SrTiO3 in No. 11; r2SCAN meta-GGA; ΔHf: -3.4 eV per atom; vs measured: SrTiO3 (perovskite, Pm-3m): formation enthalpy -397 kcal/mol (298 K)
ordered In0.125Ga0.875Sb in No. 42; WC (remark: doubtful: it includes the strain energy of another functional's geometry); ΔHf: -0.1 eV per atom
PbSn4STe4 in No. 139; rVV10 (remark: doubtful: it includes the strain energy of another functional's geometry); ΔHf: -0.3 eV per atom
ScRu4Sn6 in No. 121; optB86b-vdW (remark: doubtful: it includes the strain energy of another functional's geometry); ΔHf: -0.3 eV per atom
ordered Ga0.25Al0.75As0.25P0.25Sb0.5 in No. 8; WC (remark: doubtful: it includes the strain energy of another functional's geometry); ΔHf: -0.3 eV per atom
ordered In0.2Ga0.8P0.4Sb0.6 in No. 160; r2SCAN meta-GGA; ΔHf: -0.3 eV per atom
Sc2Pd4Zn3 in No. 12; PET-OMat-S (machine-learned potential); ΔHf: -0.7 eV per atom
Cu4MnTe3Se in No. 8; DFT (PBEsol); ΔHf: -0.1 eV per atom
TaVCuPtPd12 in No. 71; HSE06 hybrid DFT; ΔHf: -0.3 eV per atom
CsRbLiSb in P21/m; PET-MAD-S 1.6+D3(BJ) (machine-learned potential); ΔHf: -0.6 eV per atom
YTi2Rh2 in No. 139; DFT (PBEsol); ΔHf: -0.6 eV per atom
BaNCOI in No. 62; r2SCAN meta-GGA; ΔHf: -1.6 eV per atom
VGa3 in No. 139; WC (remark: doubtful: it includes the strain energy of another functional's geometry); ΔHf: -0.2 eV per atom
WGe2 in No. 180; DFT (PBEsol); ΔHf: 0.0 eV per atom
Ce2Ni2Al3Si5 in Cm; OFR2 (remark: doubtful: it includes the strain energy of another functional's geometry); ΔHf: -0.5 eV per atom
Ag7AuGa2Sb in No. 8; MACE-MPA-0 (machine-learned potential); ΔHf: 0.0 eV per atom